Computed values

At the DFT-LDA level, CoSi (space group F-43m) (remark: doubtful: it includes the strain energy of another functional's geometry) shows an energy relative to the P213 structure of 1177 meV/atom.
At the DFT (PBE) level, RuSi (space group F-43m) shows an energy relative to the P213 structure of 922.6 meV/atom.
At the MACE-MPA-0 (machine-learned potential) level, cubic HfSn (space group Pm3̄m) shows an energy relative to the P213 structure of 212.2 meV/atom.
According to PW91, hexagonal NiSi (space group P6₃/mmc) (from an initial WZ structure) (remark: doubtful: it includes the strain energy of another functional's geometry) has an energy relative to the P213 structure of 339.3 meV/atom.
According to optB88-vdW, hexagonal MnSi (space group P6₃/mmc) (starting from the NiAs-type structure) (remark: doubtful: it includes the strain energy of another functional's geometry) has an energy relative to the P213 structure of 138.9 meV/atom.
At the LAK level, cubic CoGe (space group F4̄3m) (remark: doubtful: it includes the strain energy of another functional's geometry) shows an energy relative to the P213 structure of 682.7 meV/atom.
At the revPBE level, FeSi (space group C2/m) (remark: doubtful: it includes the strain energy of another functional's geometry) shows an energy relative to the P213 structure of 159.4 meV/atom.
At the DFT (PBEsol) level, cubic RuGe (space group F4̄3m) shows an energy relative to the P213 structure of 940.1 meV/atom.